Computed values

Within DFT-PBE, Cr5B4C2 (Cmmm) is found to have a volume of 8.1 Å³/atom.

ordered Sc0.25Al0.75N (Pm-3m) was studied in DFT-r2SCAN, where its computed band gap equals 2.60 eV.

B2 CoFe was studied in DFT (LDA) (remark: doubtful: it includes the strain energy of another functional's geometry), where its energy relative to the P21/m structure equals -28.21 meV/atom.

Experimentally, GaTe (monoclinic, C2/m) has a density of 5.44 g/cm³. GaTe (R3m) was studied in PBE+D3(BJ), where its density equals 5.502 g/cm³, its mean distance to the nearest neighbour equals 2.563 Å, its lattice constant a equals 4.081 Å, its lattice constant c equals 24.78 Å and its shortest distance from Ga to another atom equals 2.447 Å.